DFT results

[GGA-PBEsol] ordered PbS0.75Se0.25 (R-3m, rhombohedral): ΔEf = -0.6 eV atom⁻¹
[GGA-PBE] ordered Mg0.5Cd0.25Zn0.25O (P3m1, trigonal), P3m1-type order, 20% pairs of dissimilar atoms: volume per atom = 13 Å³/atom